{"formula": "hydroxylated (101) face of α-cristobalite SiO2 with 4.9 OH nm⁻² present as single silanols", "case": "band of the skeletal bend at C bonded to three C and Ru (mixed with the C-C stretch of CH3 bonded to C; the highest in wavenumber of 4 such; one mode per cell) at the reacting site after the step O-H* + Ru(EtCp)(dmpd) → O-Ru(dmpd)* + EtCpH (dmpd = 2,4-dimethylpentadienyl), cell covering 1.6 square nanometres", "xc": "rev-vdW-DF2", "remark": "not checked against measurements; the product may have lower forms", "integrated IR absorption intensity per cell, polarised along the surface normal [km/mol]": 3.6}
{"formula": "Si(100)-(2×1), with one OH and one H on each dimer, and every OH on the same side of the row", "case": "band of the rock of CH3 bonded to C (mixed with the C-C stretch of CH3 bonded to C; N-C stretch of CH2 bonded to C and N; the 2nd highest in wavenumber of 3 such; one mode per cell) at the reacting site after the step O-H* + Hf(NEtMe)4 → O-Hf(NEtMe)3* + HNEtMe, 1.2 nm² cell", "xc": "r2SCAN+rVV10", "remark": "not checked against measurements; the product may have lower forms", "integrated IR absorption intensity per cell, polarised along the surface normal [km/mol]": 19}